{"formula": "CsCl-type CsBr", "sg": "Pm-3m", "xc": "DFT-PBE", "static k value": 9.6, "experimental value": "static permittivity 6.68 (CsCl structure, 300 K)"}
{"formula": "aluminium thiophosphate", "sg": "#112", "case": "+1.6% biaxial strain in the (001) plane", "xc": "PBE+D3(BJ)", "static k value": 6.4}
{"formula": "BC2N", "sg": "P2221", "xc": "DFT-PBEsol", "static k value": 6.7}
{"formula": "rock-salt lithium chloride", "xc": "DFT-PBE", "static k value": 15.2, "experimental value": "static permittivity 12 (table mostly at 300 K)"}